SiO<sub>2</sub>/Al<sub>0.25</sub>Ga<sub>0.75</sub>N (polar faces), Ga atom (bonded to 4 N at 1.95 to 1.97 Å; 3.5 Å from the defect's centre; 3.9 Å into the Al0.25Ga0.75N from the interface at the N face (000-1) of Al0.25Ga0.75N) at interstitial H (charge +1; 5.1 Å into the Al0.25Ga0.75N from the interface at the N face (000-1) of Al0.25Ga0.75N) in a stack; PBEsol ΔSCF on HSE06 geometries (remark: atoms' shifts narrowly missed their lab check; one small model of the interface); ΔE<sub>B</sub>(Ga 2p) with respect to the mean E<sub>B</sub> inside the Al<sub>0.25</sub>Ga<sub>0.75</sub>N without the defect 0.36 eV; Ga 2p binding energy shift due to initial-state effects, relative to the line averaged over the Al<sub>0.25</sub>Ga<sub>0.75</sub>N interior before the defect is introduced 0.36 eV; Ga 2p core-level shift due to final-state screening, measured from the interior average of the Al<sub>0.25</sub>Ga<sub>0.75</sub>N with the defect absent 0.00 eV
clean (11-20) surface of AlN, reaction N2H4(g) → N2H3* + H* (dissociative adsorption; N2H3 goes to the Al atom and H to the N atom) at two bonded surface atoms (bare Al and bare N), A<sub>cell</sub> = 1.07 nm²; HSE06-D3(BJ)//r2SCAN+rVV10 (remark: r2SCAN+rVV10 missed its lab check on barriers); intrinsic activation energy (adsorbed state to transition state) 1.75 eV; ΔE‡ relative to separated reactants -0.74 eV; reverse barrier 1.28 eV